Simulation summary

We ran PBEsol on ZnC₄H₄Se₄ (C2, No. 5) (remark: doubtful) and found that its orientationally averaged effective hole mass (harmonic average) is 1.871 m_0.
When Tl₂CdF₄ (I4/mmm, No. 139) is calculated with LDA (remark: doubtful), the orientationally averaged effective hole mass (harmonic average) is 1.438 m_0.
When ZnIn₂ZrN₄ (I-4, No. 82) is calculated with PBEsol (remark: doubtful), the orientationally averaged effective hole mass (harmonic average) is 1.696 m_0.
We ran BEEF-vdW on ScHfTaO₆ (P4₂nm, No. 102) and found that its orientationally averaged effective hole mass (harmonic average) is 2.153 m_0.
We ran PBEsol on ordered In₀.₅Ga₀.₅S (Pmn2₁, No. 31) (remark: doubtful: it relaxed to a cell whose proportions differ from the given one's by over 8%) and found that its orientationally averaged effective hole mass (harmonic average) is 0.492 m_0, its shear modulus (VRH average) is 25.35 GPa, its Young's modulus (Voigt–Reuss–Hill average) is 61.59 GPa, its Poisson's ratio from the Hill-averaged bulk and shear moduli is 0.215 and its aggregate compressional wave velocity VP is 3.784 km/s.
When ordered Cd₀.₂₅Hg₀.₂₅Zn₀.₅Te (Cm, No. 8) is calculated with LDA, the orientationally averaged effective hole mass (harmonic average) is 0.092 m_0, the maximum zone-centre vibrational frequency of the computational cell is 190.5 cm-1 and the excess enthalpy over a mechanical mixture of Cm HgZnTe₂ and Cm CdZnTe₂ is 0.307 meV per atom.
We ran r²SCAN on Mg2Si2P3Sb (C2) and found that its orientationally averaged effective hole mass (harmonic average) is 0.320 m_0.
We ran PBEsol on Zn₃Cd₂HgTe₆ (P3m1, No. 156) and found that its orientationally averaged effective hole mass (harmonic average) is 0.117 m_0, its shear modulus (VRH average) is 17.79 GPa, its Young's modulus (Voigt–Reuss–Hill average) is 47.14 GPa, its elastic stiffness c11 is 71.08 GPa and its elastic stiffness c12 is 31.68 GPa.
We ran PBEsol on ordered Hf₀.₇₅Ti₀.₂₅RhP (P-43m, No. 215) and found that its orientationally averaged effective hole mass (harmonic average) is 0.388 m_0, its shear modulus (VRH average) is 60.73 GPa, its Young's modulus (Voigt–Reuss–Hill average) is 163.9 GPa, its elastic stiffness c11 is 237.1 GPa and its elastic stiffness c12 is 154.0 GPa.
When ScNaTe₂ (P-3m1, No. 164) is calculated with HLE17, the orientationally averaged effective hole mass (harmonic average) is 0.361 m_0.
When HgPb3STe3 (R3m) is calculated with r²SCAN, the orientationally averaged effective hole mass (harmonic average) is 0.253 m_0.
We ran HSE06 on La2FeCoO6 (R-3) and found that its orientationally averaged effective hole mass (harmonic average) is 0.846 m_0 and its max. atomic spin moment ms is 4.095 Bohr magnetons.
We ran rev-vdW-DF2 on AgIrS₂ (P-3m1, No. 164) and found that its orientationally averaged effective hole mass (harmonic average) is 0.381 m_0, its shear modulus (VRH average) is 13.79 GPa, its Young's modulus (Voigt–Reuss–Hill average) is 39.65 GPa, its elastic stiffness c11 is 172.8 GPa and its elastic stiffness c12 is 82.25 GPa.
When BaSrTlTaO6 (F-43m) is calculated with PBEsol (remark: doubtful), the orientationally averaged effective hole mass (harmonic average) is 0.613 m_0.
We ran r²SCAN on Cs₂NaInCl₄ (P2/m, No. 10) and found that its orientationally averaged effective hole mass (harmonic average) is 1.334 m_0.
When ordered RaZr₀.₅Ti₀.₅O₃ (Fm-3m, No. 225) is calculated with PBEsol (remark: doubtful), the orientationally averaged effective hole mass (harmonic average) is 1.290 m_0.
We ran mBEEF on Li₃BiS₄ (I-42m, No. 121) and found that its orientationally averaged effective hole mass (harmonic average) is 0.753 m_0.
We ran PBEsol on CaMgS₂O₈ (P-3m1, No. 164) (remark: doubtful) and found that its orientationally averaged effective hole mass (harmonic average) is 2.541 m_0.
When ordered NaHf₁.₅Zr₀.₅N₃ (Cm, No. 8) is calculated with optB88-vdW (remark: doubtful), the orientationally averaged effective hole mass (harmonic average) is 0.465 m_0.
When Na₂ZnSnTe₄ (I-4, No. 82) is calculated with GAM, the orientationally averaged effective hole mass (harmonic average) is 0.415 m_0.
When Rb₂YSbTe₄ (P2/m, No. 10) is calculated with HLE17 (remark: doubtful), the orientationally averaged effective hole mass (harmonic average) is 0.533 m_0.
We ran rMGGAC on Al₂SSe₂ (Imm2, No. 44) and found that its orientationally averaged effective hole mass (harmonic average) is 1.280 m_0.
When KCuS (Cmcm, No. 63) is calculated with PBEsol, the orientationally averaged effective hole mass (harmonic average) is 0.234 m_0, the shear modulus (VRH average) is 29.45 GPa, the Young's modulus (Voigt–Reuss–Hill average) is 73.31 GPa, the Poisson's ratio from the Hill-averaged bulk and shear moduli is 0.245 and the aggregate compressional wave velocity VP is 4.952 km/s.
When Au₃NbSe₂Te₂ (Cmm2, No. 35) is calculated with PBEsol, the orientationally averaged effective hole mass (harmonic average) is 0.293 m_0, the shear modulus (VRH average) is 18.56 GPa, the Young's modulus (Voigt–Reuss–Hill average) is 47.20 GPa, the Poisson's ratio from the Hill-averaged bulk and shear moduli is 0.272 and the aggregate compressional wave velocity VP is 2.708 km/s.